DFT results

GaAlAs2 [Cm], +0.75% uniaxial strain along [100]; CHGNet 0.3.0 (machine-learned potential); cell volume per atom 23.7 Å³ per atom
trigonal Cd2SbBr [P3m1], 4 GPa; LDA; cell volume per atom 25.7 Å³ per atom
Ba4InNbO8 [C2/m], +2% biaxial strain in the (100) plane; r²SCAN; cell volume per atom 17.0 Å³ per atom
monoclinic IrPdNi2Si4 [Pm]; GGA-PBEsol; cell volume per atom 13.2 Å³ per atom